crystal	space group	theory	result
V₅Sb₄	I4/m	DFT (LDA)	DOS within ~0.4 eV of EF 0.768 states/eV per atom
PtNi₄	I4/m	MACE-MPA-0 (machine-learned potential)	cell volume per atom 12.0 Å^3/atom